Calculated properties

## glassy Si37As33Se30
r2SCAN+rVV10 results
remark: a learned potential made the glass
harmonic heat capacity at 100 K: 0.227 J g⁻¹ K⁻¹
harmonic heat capacity at 150 K: 0.293 J g⁻¹ K⁻¹
harmonic heat capacity at 200 K: 0.335 J g⁻¹ K⁻¹
harmonic heat capacity at 250 K: 0.361 J g⁻¹ K⁻¹
harmonic heat capacity at 300 K: 0.377 J g⁻¹ K⁻¹
harmonic heat capacity at 400 K: 0.396 J g⁻¹ K⁻¹

## glassy 34.1B2O3-48.5SiO2-17.4P2O5 (mol%)
r2SCAN+rVV10 results
remark: a learned potential made the glass; the cells have voids
harmonic heat capacity at 100 K: 0.282 J g⁻¹ K⁻¹
harmonic heat capacity at 150 K: 0.431 J g⁻¹ K⁻¹
harmonic heat capacity at 200 K: 0.563 J g⁻¹ K⁻¹
harmonic heat capacity at 250 K: 0.677 J g⁻¹ K⁻¹
harmonic heat capacity at 300 K: 0.776 J g⁻¹ K⁻¹
harmonic heat capacity at 400 K: 0.934 J g⁻¹ K⁻¹

## amorphous La61Si39 oxide
r2SCAN+rVV10 results
remark: a learned potential made the glass
harmonic heat capacity at 500 K: 0.477 J g⁻¹ K⁻¹
harmonic heat capacity at 600 K: 0.495 J g⁻¹ K⁻¹

## glassy B68C32 (1.972 g/cm3)
r2SCAN+rVV10 results
remark: a learned potential made the glass
harmonic heat capacity at 500 K: 1.61 J g⁻¹ K⁻¹
harmonic heat capacity at 600 K: 1.76 J g⁻¹ K⁻¹

## glassy 49.6B2O3-37.4SiO2-13Y2O3 (mol%)
r2SCAN+rVV10 results
remark: a learned potential made the glass
harmonic heat capacity at 500 K: 0.927 J g⁻¹ K⁻¹
harmonic heat capacity at 600 K: 0.996 J g⁻¹ K⁻¹

## glassy Ge50Si8Se42
r2SCAN+rVV10 results
remark: a learned potential made the glass
harmonic heat capacity at 500 K: 0.339 J g⁻¹ K⁻¹
harmonic heat capacity at 600 K: 0.342 J g⁻¹ K⁻¹

## glassy Sb28Se72
r2SCAN+rVV10 results
remark: a learned potential made the glass
harmonic heat capacity at 100 K: 0.209 J g⁻¹ K⁻¹
harmonic heat capacity at 150 K: 0.239 J g⁻¹ K⁻¹
harmonic heat capacity at 200 K: 0.253 J g⁻¹ K⁻¹
harmonic heat capacity at 250 K: 0.260 J g⁻¹ K⁻¹
harmonic heat capacity at 300 K: 0.264 J g⁻¹ K⁻¹
harmonic heat capacity at 400 K: 0.268 J g⁻¹ K⁻¹

## glassy 38.2SiO2-34.4SnO2-14.6Ga2O3-12.7In2O3 (mol%)
r2SCAN+rVV10 results
remark: a learned potential made the glass
harmonic heat capacity at 500 K: 0.550 J g⁻¹ K⁻¹
harmonic heat capacity at 600 K: 0.574 J g⁻¹ K⁻¹

## glassy Hf16.67Ti16.67O66.67
r2SCAN+rVV10 results
remark: a learned potential made the glass
harmonic heat capacity at 500 K: 0.455 J g⁻¹ K⁻¹
harmonic heat capacity at 600 K: 0.472 J g⁻¹ K⁻¹

## amorphous Si66Al26Ba8 oxynitride with 34% N
r2SCAN+rVV10 results
remark: a learned potential made the glass
harmonic heat capacity at 100 K: 0.211 J g⁻¹ K⁻¹
harmonic heat capacity at 150 K: 0.344 J g⁻¹ K⁻¹
harmonic heat capacity at 200 K: 0.461 J g⁻¹ K⁻¹
harmonic heat capacity at 250 K: 0.559 J g⁻¹ K⁻¹
harmonic heat capacity at 300 K: 0.641 J g⁻¹ K⁻¹
harmonic heat capacity at 400 K: 0.763 J g⁻¹ K⁻¹

## melt-quenched amorphous Fe48P25Co22Si5
DFT-r2SCAN results
remark: a learned potential made the glass
harmonic heat capacity at 500 K: 0.488 J g⁻¹ K⁻¹
harmonic heat capacity at 600 K: 0.494 J g⁻¹ K⁻¹

## glassy 34.2B2O3-34.9MgO-17.4SiO2-13.4CaO (mol%)
r2SCAN+rVV10 results
remark: a learned potential made the glass
harmonic heat capacity at 100 K: 0.307 J g⁻¹ K⁻¹
harmonic heat capacity at 150 K: 0.479 J g⁻¹ K⁻¹
harmonic heat capacity at 200 K: 0.624 J g⁻¹ K⁻¹
harmonic heat capacity at 250 K: 0.744 J g⁻¹ K⁻¹
harmonic heat capacity at 300 K: 0.844 J g⁻¹ K⁻¹
harmonic heat capacity at 400 K: 0.996 J g⁻¹ K⁻¹

## glassy As35Te53S12
r2SCAN+rVV10 results
remark: a learned potential made the glass
harmonic heat capacity at 500 K: 0.251 J g⁻¹ K⁻¹
harmonic heat capacity at 600 K: 0.253 J g⁻¹ K⁻¹

## amorphous Ta46Ti31Pb23 oxide
r2SCAN+rVV10 results
remark: a learned potential made the glass
harmonic heat capacity at 100 K: 0.146 J g⁻¹ K⁻¹
harmonic heat capacity at 150 K: 0.208 J g⁻¹ K⁻¹
harmonic heat capacity at 200 K: 0.255 J g⁻¹ K⁻¹
harmonic heat capacity at 250 K: 0.291 J g⁻¹ K⁻¹
harmonic heat capacity at 300 K: 0.318 J g⁻¹ K⁻¹
harmonic heat capacity at 400 K: 0.353 J g⁻¹ K⁻¹

## glassy 73SiO2-27GeO2 (mol%)
r2SCAN+rVV10 results
remark: a learned potential made the glass; the cells have voids
harmonic heat capacity at 500 K: 0.828 J g⁻¹ K⁻¹
harmonic heat capacity at 600 K: 0.879 J g⁻¹ K⁻¹

## glassy 63ZrO2-23SiO2-14BaO (mol%)
r2SCAN+rVV10 results
remark: a learned potential made the glass
harmonic heat capacity at 100 K: 0.189 J g⁻¹ K⁻¹
harmonic heat capacity at 150 K: 0.286 J g⁻¹ K⁻¹
harmonic heat capacity at 200 K: 0.361 J g⁻¹ K⁻¹
harmonic heat capacity at 250 K: 0.418 J g⁻¹ K⁻¹
harmonic heat capacity at 300 K: 0.460 J g⁻¹ K⁻¹
harmonic heat capacity at 400 K: 0.517 J g⁻¹ K⁻¹

## melt-quenched amorphous Co81Hf10Ta9
DFT-r2SCAN results
remark: a learned potential made the glass; some cells are partly ordered
harmonic heat capacity at 100 K: 0.181 J g⁻¹ K⁻¹
harmonic heat capacity at 150 K: 0.235 J g⁻¹ K⁻¹
harmonic heat capacity at 200 K: 0.261 J g⁻¹ K⁻¹
harmonic heat capacity at 250 K: 0.276 J g⁻¹ K⁻¹
harmonic heat capacity at 300 K: 0.284 J g⁻¹ K⁻¹
harmonic heat capacity at 400 K: 0.293 J g⁻¹ K⁻¹

## amorphous Ti13Te87 oxide
r2SCAN+rVV10 results
remark: a learned potential made the glass
harmonic heat capacity at 500 K: 0.452 J g⁻¹ K⁻¹
harmonic heat capacity at 600 K: 0.466 J g⁻¹ K⁻¹

## glassy 57.1SnO2·14.3In2O3·28.6ZnO
r2SCAN+rVV10 results
remark: a learned potential made the glass
harmonic heat capacity at 100 K: 0.172 J g⁻¹ K⁻¹
harmonic heat capacity at 150 K: 0.251 J g⁻¹ K⁻¹
harmonic heat capacity at 200 K: 0.312 J g⁻¹ K⁻¹
harmonic heat capacity at 250 K: 0.356 J g⁻¹ K⁻¹
harmonic heat capacity at 300 K: 0.389 J g⁻¹ K⁻¹
harmonic heat capacity at 400 K: 0.430 J g⁻¹ K⁻¹

## glassy As45Te55
r2SCAN+rVV10 results
remark: a learned potential made the glass
harmonic heat capacity at 100 K: 0.187 J g⁻¹ K⁻¹
harmonic heat capacity at 150 K: 0.212 J g⁻¹ K⁻¹
harmonic heat capacity at 200 K: 0.223 J g⁻¹ K⁻¹
harmonic heat capacity at 250 K: 0.229 J g⁻¹ K⁻¹
harmonic heat capacity at 300 K: 0.232 J g⁻¹ K⁻¹
harmonic heat capacity at 400 K: 0.236 J g⁻¹ K⁻¹

## amorphous Nb73Bi27 oxide
r2SCAN+rVV10 results
remark: a learned potential made the glass
harmonic heat capacity at 500 K: 0.450 J g⁻¹ K⁻¹
harmonic heat capacity at 600 K: 0.464 J g⁻¹ K⁻¹

## glassy As10Te90
r2SCAN+rVV10 results
remark: a learned potential made the glass
harmonic heat capacity at 100 K: 0.172 J g⁻¹ K⁻¹
harmonic heat capacity at 150 K: 0.188 J g⁻¹ K⁻¹
harmonic heat capacity at 200 K: 0.195 J g⁻¹ K⁻¹
harmonic heat capacity at 250 K: 0.198 J g⁻¹ K⁻¹
harmonic heat capacity at 300 K: 0.199 J g⁻¹ K⁻¹
harmonic heat capacity at 400 K: 0.201 J g⁻¹ K⁻¹

## glassy 80Ta2O5-14Y2O3-6Al2O3 (mol%)
r2SCAN+rVV10 results
remark: a learned potential made the glass
harmonic heat capacity at 500 K: 0.370 J g⁻¹ K⁻¹
harmonic heat capacity at 600 K: 0.384 J g⁻¹ K⁻¹

## glassy Si0.65La0.35O0.644N0.787
r2SCAN+rVV10 results
remark: a learned potential made the glass
harmonic heat capacity at 500 K: 0.567 J g⁻¹ K⁻¹
harmonic heat capacity at 600 K: 0.598 J g⁻¹ K⁻¹

## glassy 68.4SiO2-19.1B2O3-12.5P2O5 (mol%)
r2SCAN+rVV10 results
remark: a learned potential made the glass
harmonic heat capacity at 500 K: 1.02 J g⁻¹ K⁻¹
harmonic heat capacity at 600 K: 1.09 J g⁻¹ K⁻¹

## glassy 46PbO-40WO3-14TeO2 (mol%)
r2SCAN+rVV10 results
remark: a learned potential made the glass; the cells have voids
harmonic heat capacity at 100 K: 0.148 J g⁻¹ K⁻¹
harmonic heat capacity at 150 K: 0.191 J g⁻¹ K⁻¹
harmonic heat capacity at 200 K: 0.222 J g⁻¹ K⁻¹
harmonic heat capacity at 250 K: 0.245 J g⁻¹ K⁻¹
harmonic heat capacity at 300 K: 0.263 J g⁻¹ K⁻¹
harmonic heat capacity at 400 K: 0.287 J g⁻¹ K⁻¹

## glassy Si0.35Hf0.34La0.31O1.144N0.467
r2SCAN+rVV10 results
remark: a learned potential made the glass
harmonic heat capacity at 500 K: 0.405 J g⁻¹ K⁻¹
harmonic heat capacity at 600 K: 0.422 J g⁻¹ K⁻¹

## amorphous Si93Zr7 oxynitride with 20% N
r2SCAN+rVV10 results
remark: a learned potential made the glass; the cells have voids
harmonic heat capacity at 500 K: 0.904 J g⁻¹ K⁻¹
harmonic heat capacity at 600 K: 0.965 J g⁻¹ K⁻¹

## melt-quenched amorphous Ti50Cu50
DFT-r2SCAN results
remark: a learned potential made the glass
harmonic heat capacity at 100 K: 0.269 J g⁻¹ K⁻¹
harmonic heat capacity at 150 K: 0.348 J g⁻¹ K⁻¹
harmonic heat capacity at 200 K: 0.387 J g⁻¹ K⁻¹
harmonic heat capacity at 250 K: 0.407 J g⁻¹ K⁻¹
harmonic heat capacity at 300 K: 0.419 J g⁻¹ K⁻¹
harmonic heat capacity at 400 K: 0.431 J g⁻¹ K⁻¹

## glassy 57.1SiO2-25.7Al2O3-17.1La2O3 (mol%)
r2SCAN+rVV10 results
remark: a learned potential made the glass
harmonic heat capacity at 100 K: 0.212 J g⁻¹ K⁻¹
harmonic heat capacity at 150 K: 0.322 J g⁻¹ K⁻¹
harmonic heat capacity at 200 K: 0.413 J g⁻¹ K⁻¹
harmonic heat capacity at 250 K: 0.486 J g⁻¹ K⁻¹
harmonic heat capacity at 300 K: 0.546 J g⁻¹ K⁻¹
harmonic heat capacity at 400 K: 0.631 J g⁻¹ K⁻¹

## glassy Al0.76Zr0.24O0.81N0.54
r2SCAN+rVV10 results
remark: a learned potential made the glass
harmonic heat capacity at 500 K: 0.786 J g⁻¹ K⁻¹
harmonic heat capacity at 600 K: 0.825 J g⁻¹ K⁻¹

## glassy As5Te78S11Se6
r2SCAN+rVV10 results
remark: a learned potential made the glass
harmonic heat capacity at 500 K: 0.221 J g⁻¹ K⁻¹
harmonic heat capacity at 600 K: 0.222 J g⁻¹ K⁻¹